First-principles data

CdSe in F-43m, No. 216, pure shear stress on the (111) plane in the [1-10] direction by DFT-r2SCAN (remark: not checked against measurements) -> shear strain (engineering) at peak stress 35 %
InN in P63mc, No. 186, wurtzite phase, under pure shear stress on the (0001) plane in the [1-100] direction by DFT-PBEsol (remark: not checked against measurements) -> shear strain (engineering) at peak stress 35 %
Ru in Fm-3m, No. 225, pure shear stress on the (110) plane in the [1-10] direction by RPBE (remark: not checked against measurements; in r2SCAN an instability sets in before the peak) -> shear strain (engineering) at peak stress 26.3 %
PtAl2 in Fm-3m, No. 225, fluorite structure, (111)[11-2] shear, other stress components relaxed by DFT-PBEsol (remark: not checked against measurements; in r2SCAN an instability sets in before the peak) -> shear strain (engineering) at peak stress 29.3 %
CaO in Fm-3m, No. 225, pure shear stress on the (001) plane in the [110] direction by RPBE (remark: not checked against measurements) -> shear strain (engineering) at peak stress 24.5 %
CoSn in P6/mmm, No. 191, CoSn-type, (0001)[-12-10] shear, other stress components relaxed by RPBE (remark: not checked against measurements) -> shear strain (engineering) at peak stress 28 %
Mo2C in Pbcn, ζ-Fe2N-type structure, axes a < c < b, in shear on (100) along [001], other stresses relaxed by DFT-r2SCAN (remark: not checked against measurements) -> shear strain (engineering) at peak stress 17.5 %
Ga2O3 in R-3c, No. 167, corundum prototype, shear system (0001)[2-1-10], all other strains free to relax by DFT-PBEsol (remark: not checked against measurements) -> shear strain (engineering) at peak stress 15.8 %